Calculated properties

Task: estimate the DFT-r2SCAN result for the (010) surface of SmAl4C3N (Cm).
Answer: r²SCAN adsorption energy E_ads of molecularly adsorbed CH4 -0.35 eV